First-principles data

According to r²SCAN, the (100) surface of RbMgAgTe2 (I-4m2) (13.4 Å film) has an ionization energy of 4.53 eV.

According to optB88-vdW, Sc5Ru4Rh (P4/mmm) has a calculated bandgap energy of 0.00 eV.

At the MS-PBEl level, the LiSnBr3(010) surface (P2_1/m) (4.3 Å thick film) shows an electron affinity of 2.70 eV.

At the AM05 level, a neutral missing Ca atom (VCa) in CaZn4Al2 (I4/mmm) (supercell size: 28 atoms) shows a near-Fermi-level density of states (DOS, window half-width ≈ 0.4 eV) of 0.343 states/eV per atom.

According to r2SCAN+rVV10, a neutral missing Zr atom (VZr) in a sheet of ZrSHBr (supercell size: 48 atoms) has a net spin magnetisation per cell of 2 Bohr magnetons and a largest atomic spin magnetic moment of 0.163 Bohr magnetons.

According to LDA, a Ga-for-Ge substitution (GaGe) in GeI2 (P6_3mc) (1/8 substitution) (remark: doubtful) has a net spin magnetisation per cell of 0.406 Bohr magnetons and a largest atomic spin magnetic moment of 0.091 Bohr magnetons.

At the HSEsol level, a 2D form of Hf2Ti2VSe10 (C2/m) (2L) shows a calculated bandgap energy of 0.00 eV.

According to HSE, Zr2TiIr2In3 (Amm2) has a near-Fermi-level density of states (DOS, window half-width ≈ 0.4 eV) of 0.263 states/eV per atom.